Computed values

With GGA-PBE, we obtain for NiZnSn$_{2}$ (No. 164) (-1% biaxial strain in the (0001) plane) a lattice strain Δd/d$_{0}$ of the (0001) planes of 0.630 %. With PBE+D3(BJ), we obtain for WMoO$_{4}$ (No. 187) (+1% biaxial strain in the (0001) plane) a lattice strain Δd/d$_{0}$ of the (0001) planes of -0.331 %. Calculations on GeBi$_{4}$Te$_{7}$ (No. 164) (+1.5% biaxial strain in the (0001) plane) with rev-vdW-DF2 yield a lattice strain Δd/d$_{0}$ of the (0001) planes of -1.683 %. Calculations on AgCu$_{2}$Sn (No. 187) (-1.6% biaxial strain in the (0001) plane) with r²SCAN yield a lattice strain Δd/d$_{0}$ of the (0001) planes of 1.414 %. With PBE+D3(BJ), we obtain for titanium disulphide (No. 164) (+1% biaxial strain in the (0001) plane) a lattice strain Δd/d$_{0}$ of the (0001) planes of -0.385 %. With rev-vdW-DF2, we obtain for ZrPt$_{2}$Se$_{6}$ (No. 164) (+1.2% biaxial strain in the (0001) plane) a lattice strain Δd/d$_{0}$ of the (0001) planes of -1.280 %. Calculations on CrVBi$_{2}$ (No. 164) (+1.6% biaxial strain in the (0001) plane) with GGA-PBEsol yield a lattice strain Δd/d$_{0}$ of the (0001) planes of -1.836 %. Calculations on CaMg2Sb2 (P-3m1) (-1.5% biaxial strain in the (0001) plane) with GGA-PBEsol yield a lattice strain Δd/d$_{0}$ of the (0001) planes of 1.006 %. With GGA-PBEsol, we obtain for SiGe (No. 166) (+0.5% biaxial strain in the (0001) plane) a lattice strain Δd/d$_{0}$ of the (0001) planes of -0.211 %. With GGA-PBEsol, we obtain for YCo$_{3}$ (No. 166) (-0.8% biaxial strain in the (0001) plane) a lattice strain Δd/d$_{0}$ of the (0001) planes of 0.740 %. With GGA-PBE, we obtain for TiSiC$_{2}$ (No. 156) (-1% biaxial strain in the (0001) plane) a lattice strain Δd/d$_{0}$ of the (0001) planes of 1.083 %. Calculations on In$_{2}$GeGa$_{2}$Te$_{5}$ (No. 160) (-1% biaxial strain in the (0001) plane) with GGA-PBEsol yield a lattice strain Δd/d$_{0}$ of the (0001) planes of 1.159 %.